With hybrid DFT (HSE06), we obtain for ordered MgS0.25Se0.75 [Pmm2] a mean atomic volume of 25.4 Å³ per atom.
With DFT (r2SCAN), we obtain for Au2HgSiS3Se [Cm] a mean atomic volume of 23.9 Å³ per atom.
Calculations on In3Al2P4As [R3m] with GFN1-xTB (tight binding) yield a mean atomic volume of 24.4 Å³ per atom.
Calculations on SmSeF [P4/nmm] with DFT (PBEsol) yield a mean atomic volume of 18.5 Å³ per atom.
With PET-OMat-S (machine-learned potential), we obtain for Sc5YGaN7 [R3m] a mean atomic volume of 11.7 Å³ per atom.
With DFT (PBEsol), we obtain for In4Ga2AlAs7 [C2] (+0.8% equibiaxial strain in (001)) a mean atomic volume of 26.0 Å³ per atom.
Calculations on Ba2HfGeO6 [P4/mmm] with revTPSS yield a mean atomic volume of 13.1 Å³ per atom.
Calculations on Fr3CuAg2Bi2 [C2/m] with DFT (r2SCAN) yield a mean atomic volume of 39.9 Å³ per atom.